First-principles data

Compound  System  Method  Result
gaseous Zr(NHtBu)(NMe2)3  -  PBE0-D3(BJ)  r_min(Zr–N), centre to ligand 2.047 Å; longest Zr–N distance from central atom to ligand 2.065 Å; IAO charge on the central Zr 1.39 e; QTAIM charge on the central Zr 2.40 e
gaseous Zr(NH2)(NMe2)2  name: amidobis(dimethylamido)zirconium  ωB97X-D3(BJ)  shortest central atom–ligand distance d(Zr–N) 2.033 Å; largest Zr–N separation between centre and ligand 2.058 Å; N-Zr-N bond angle (min.) 119 °; ∠(N–Zr–N)_max 122 °